DFT results

LiNbO3-type FeScO3 in R3c was studied in r²SCAN+U, where its incompressibility equals 195 GPa.

GaSiTe in R-3m was studied in r²SCAN+rVV10 with the gap of HSE06, with independent particles, where its maximum refractive index over all polarization directions at a wavelength of 1550 nm equals 3.17.